First-principles data

Calculations on NaLiSe (F$\bar{4}$3m) with rSCAN yield a formation enthalpy of -1.27 eV per atom.

Calculations on CrMn$_{2}$Ni (Fm$\bar{3}$m) (+1.2% biaxial strain in the (001) plane) with LDA (remark: doubtful) yield a mean atomic volume of 10.7 Å^3/atom.

With rVV10, we obtain for SbNTe (P2$_{1}$/c) a mean atomic volume of 34.4 Å^3/atom.

Calculations on L12 TiPd$_{3}$ (+1.5% biaxial strain in the (111) plane) with GGA-PBEsol yield a mean carrier speed at the Fermi energy of 2.019 10⁵ m/s, a strain energy of 8.088 meV atom⁻¹ and a mean in-plane stress σ$_{∥}$ (positive = tensile) of 5.761 GPa.

Calculations on MgZn4S4Se (R3m) (+1% biaxial strain in the (0001) plane) with r²SCAN yield a lowest optical phonon frequency at Γ (imaginary shown as negative) of 43.68 cm^-1, an average ε$_{∞}$ of 5.226, a directionally averaged long-wavelength refractive index of 2.286 and an optical anisotropy Δn (n$_{e}$ − n$_{o}$) of -0.035.

Calculations on Nb$_{5}$Mo (Cmmm) (-3.6% uniaxial strain along [010], other dimensions held) with r²SCAN yield an average nearest-neighbour interatomic distance of 2.748 Å, a min. Mo–1NN distance of 2.721 Å and a longest center-to-vertex distance in the Mo coordination polyhedron of 2.834 Å.

With r²SCAN, we obtain for CrLi$_{8}$ (I4/mmm) an average DOS within approximately ±0.2 eV of the Fermi level of 0.307 states/eV per atom, an electron spin polarization in an energy window around E$_{F}$ of -26.76 % and a largest atomic spin magnetic moment of 4.508 Bohr magnetons.

With HISS, we obtain for NbNi (P4/mmm) (on the lattice of VNi) an average DOS within approximately ±0.2 eV of the Fermi level of 0.404 states/eV per atom, an electron spin polarization in an energy window around E$_{F}$ of 14.92 % and a largest atomic spin magnetic moment of 0.334 Bohr magnetons.